TiN in P-6m2, using the MoN cell parameters by HSE06 => N(E) within ~0.2 eV of EF 0.106 states/eV per atom, near-EF spin polarization -22.77 %, maximum atom-resolved spin moment 0.664 μB
W3SSe5 in P3m1, using the Zr3SSe5 cell parameters by rVV10 => N(E) within ~0.2 eV of EF 0.664 states/eV per atom
Ba2Pb2As2O in I4/mmm, using the Ba2Ca2As2O cell parameters by LDA => N(E) within ~0.2 eV of EF 0.124 states/eV per atom
LaAl2SiSn in P3m1 by LDA => N(E) within ~0.2 eV of EF 0.399 states/eV per atom
ordered W0.5Mo0.5O2 in Cmmm, under uniaxial strain of -0.75% in the [001] direction by LDA => N(E) within ~0.2 eV of EF 0.283 states/eV per atom
IrPt2Cu in Pmmm by OFR2 => N(E) within ~0.2 eV of EF 1.102 states/eV per atom, average Fermi velocity 2.852 10⁵ m/s
cubic Laves phase TaCr2 by PBEsol => N(E) within ~0.2 eV of EF 1.012 states/eV per atom, polycrystalline shear modulus in the Voigt-Reuss-Hill approximation 83.13 GPa, polycrystalline Young's modulus (Hill) 225.6 GPa, C11 359.4 GPa, C12 215.1 GPa, C44 91.35 GPa
VPd7 in I4/mmm, under uniaxial strain of +1% in the [110] direction by r²SCAN+rVV10 => N(E) within ~0.2 eV of EF 0.895 states/eV per atom
YTiZr in P3m1 by PBEsol => N(E) within ~0.2 eV of EF 1.643 states/eV per atom, average Fermi velocity 2.488 10⁵ m/s, polycrystalline shear modulus in the Voigt-Reuss-Hill approximation 23.13 GPa, polycrystalline Young's modulus (Hill) 62.56 GPa, C11 108.8 GPa, C12 65.08 GPa
MoRh2Al in P4/mmm by LDA (remark: doubtful: the average over energy may be far from the value at the Fermi level itself, and can even change the other way) => N(E) within ~0.2 eV of EF 0.400 states/eV per atom, average Fermi velocity 5.044 10⁵ m/s
RuNiCu4 in P4/mmm by HSE06 => N(E) within ~0.2 eV of EF 0.432 states/eV per atom, polycrystalline shear modulus in the Voigt-Reuss-Hill approximation 57.86 GPa, polycrystalline Young's modulus (Hill) 156.1 GPa, C11 260.6 GPa, C12 138.9 GPa, C13 138.2 GPa
Mg2Cu3Bi in R-3m by r²SCAN-L => N(E) within ~0.2 eV of EF 0.388 states/eV per atom
Y2NiGa in P4/mmm by r2SCAN => N(E) within ~0.2 eV of EF 0.533 states/eV per atom, Drude plasma energy ħω_p averaged over directions 3.821 eV, Drude ħω_p (ab-plane component) 4.277 eV, bare c-axis plasma frequency ωp,c 2.684 eV, bulk resistivity × MFP, directional mean 16.33 10⁻¹⁶ Ω m², basal-plane resistivity scaling figure of merit (ρ0λ) 13.58 10⁻¹⁶ Ω m²
IrGe in P2_13 by LDA (VWN) => N(E) within ~0.2 eV of EF 0.181 states/eV per atom
CoNiB2 in Amm2, pressurized to 8 GPa by r2SCAN => N(E) within ~0.2 eV of EF 0.468 states/eV per atom, average Fermi velocity 3.606 10⁵ m/s, Drude plasma energy ħω_p averaged over directions 5.109 eV, bulk resistivity × MFP, directional mean 7.883 10⁻¹⁶ Ω m²
NbCoPdSi2 in I-4m2 by r²SCAN+rVV10 => N(E) within ~0.2 eV of EF 0.446 states/eV per atom, near-EF spin polarization -10.46 %, maximum atom-resolved spin moment 1.006 μB
BaMg2Cu in R3m, using the BaMg2Au cell parameters by PBEsol => N(E) within ~0.2 eV of EF 0.669 states/eV per atom, average Fermi velocity 4.808 10⁵ m/s, Drude plasma energy ħω_p averaged over directions 4.403 eV, Drude ħω_p (ab-plane component) 4.961 eV, bare c-axis plasma frequency ωp,c 2.991 eV, bulk resistivity × MFP, directional mean 15.33 10⁻¹⁶ Ω m²
ZrIr2SSe5 in Cm, pressurized to 3 GPa by optPBE-vdW => N(E) within ~0.2 eV of EF 0.495 states/eV per atom
HfAl5 in Cmmm by vdW-DF3-opt2 => N(E) within ~0.2 eV of EF 0.528 states/eV per atom
Cr3Bi2 in R-3m by LDA => N(E) within ~0.2 eV of EF 0.626 states/eV per atom
IrPtCu6 in P4/mmm by PBEsol => N(E) within ~0.2 eV of EF 0.667 states/eV per atom, polycrystalline shear modulus in the Voigt-Reuss-Hill approximation 62.92 GPa, polycrystalline Young's modulus (Hill) 171.5 GPa, C11 246.3 GPa, C12 190.9 GPa, C13 187.8 GPa
Mg2Ti4CN in P-3m1 by HSE12s => N(E) within ~0.2 eV of EF 0.452 states/eV per atom
In3AlN2As2 in Cm, using the Ga3AlN2As2 cell parameters by LDA => N(E) within ~0.2 eV of EF 0.278 states/eV per atom
ordered Be2Zr0.5Ti0.5 in Immm by AM05 => N(E) within ~0.2 eV of EF 0.559 states/eV per atom
PtTe in P63/mmc by r²SCAN-L => N(E) within ~0.2 eV of EF 0.587 states/eV per atom, average Fermi velocity 5.899 10⁵ m/s
NiAl2 in P-3m1 by r2SCAN => N(E) within ~0.2 eV of EF 0.368 states/eV per atom, average Fermi velocity 6.615 10⁵ m/s, Drude plasma energy ħω_p averaged over directions 6.377 eV, Drude ħω_p (ab-plane component) 6.328 eV, bare c-axis plasma frequency ωp,c 6.474 eV, bulk resistivity × MFP, directional mean 9.727 10⁻¹⁶ Ω m²
Sc6O in P-31m, -3% uniaxial strain along [0001] by r²SCAN-L => N(E) within ~0.2 eV of EF 1.428 states/eV per atom, strain energy Es 7.889 meV/atom, uniaxial tensile stress (negative in compression) -3.844 GPa
HfTaN2 in I41/amd by SOGGA => N(E) within ~0.2 eV of EF 0.366 states/eV per atom
AgAu4Sn in F-43m by r2SCAN => N(E) within ~0.2 eV of EF 0.520 states/eV per atom
ScPtNiCu in Pmmm by r²SCAN+SOC => N(E) within ~0.2 eV of EF 0.216 states/eV per atom, average Fermi velocity 3.994 10⁵ m/s
HfSeTe in P3m1, at 1.5 GPa by r²SCAN+rVV10 => N(E) within ~0.2 eV of EF 0.117 states/eV per atom
ordered Zr0.5Ti0.5Te2 in P2/m, shear strain of +1.8% between the [010] and [100] directions by HSEsol (remark: doubtful) => N(E) within ~0.2 eV of EF 0.232 states/eV per atom